{"compound": "orthorhombic NpTiS3", "space_group": "Pnma, orthorhombic", "method": "r²SCAN", "density of states at the Fermi level [per eV per atom]": 0.27}
{"compound": "orthorhombic ZrZn4", "space_group": "Imma, orthorhombic", "method": "r²SCAN", "density of states at the Fermi level [per eV per atom]": 0.40}
{"compound": "tetragonal Ba2In3Al5", "space_group": "P-4m2, tetragonal", "method": "r²SCAN", "density of states at the Fermi level [per eV per atom]": 0.22}
{"compound": "rhombohedral ThB2C", "space_group": "R-3m, rhombohedral", "method": "r²SCAN", "density of states at the Fermi level [per eV per atom]": 0.17}
{"compound": "SrLaPd4Si4", "space_group": "P4/mmm", "method": "r²SCAN", "density of states at the Fermi level [per eV per atom]": 0.53}
{"compound": "Sc2CrGa3", "space_group": "P63/mmc", "method": "r²SCAN", "density of states at the Fermi level [per eV per atom]": 0.24}
{"compound": "Co4InSn6", "space_group": "I-42m", "method": "r²SCAN", "density of states at the Fermi level [per eV per atom]": 0.45}
{"compound": "tetragonal Pd2Pt9Cu", "space_group": "P4/mmm, tetragonal", "method": "r²SCAN", "density of states at the Fermi level [per eV per atom]": 1.43}
{"compound": "tetragonal Sc5Rh4In", "space_group": "P4/mmm, tetragonal", "method": "r²SCAN", "density of states at the Fermi level [per eV per atom]": 0.41}
{"compound": "cubic Rh3Sb", "space_group": "Pm-3m, cubic", "method": "r²SCAN", "density of states at the Fermi level [per eV per atom]": 0.38}
{"compound": "CsPuSeF2", "space_group": "Cmcm", "method": "r2SCAN+rVV10", "density of states at the Fermi level [per eV per atom]": 0.032}
{"compound": "KMn5Cl12", "space_group": "P21/m", "method": "r2SCAN+U+rVV10", "density of states at the Fermi level [per eV per atom]": 0.099}